Calculated properties

| crystal | space group | method | formation energy [eV/atom] |
|---|---|---|---|
| Ge3Se2Te | Immm | GGA-PBEsol | -0.17 |